1. NaNbS2 (P-6m2): PET-OMat-S (machine-learned potential) ΔH_f -1.2 eV/atom
2. Sn3Ge5Pb6 (Cm): PBEsol electronic density of states near the Fermi level (within about 0.4 eV) 0.183 states/eV per atom